DFT results

| Crystal | Symmetry | Case | Functional | Largest long-lived d-shell local moment in the paramagnetic state [μB] | Maximum equal-time d-shell moment [μB] |
|---|---|---|---|---|---|
| hexagonal YNbN2 | P6_3/mmc, No. 194 | biaxial ε_∥ = +3%, (0001) plane | PBEsol+DMFT | 0.053 | 1.587 |